## ZrF₄ in the amorphous phase, reaction ZrH* + 3 F* → Zr vacancy + ZrHF3(g) at a top Zr atom (originally bonded to 6 F), 1.39 nm² cell
HSE06-D3(BJ)//r2SCAN+rVV10 results
remark: not checked against measurements; one site of one small amorphous model
desorption energy of the etch product: 3.03 eV